La2Rh3Ga (space group #166) by DFT-r2SCAN => theoretical density 9.52 g/cm^3, cohesive energy 5.37 eV per atom, density of states at the Fermi level 0.38 per eV per atom
CoI6 (space group P42/n) by r2SCAN+U => theoretical density 3.32 g/cm^3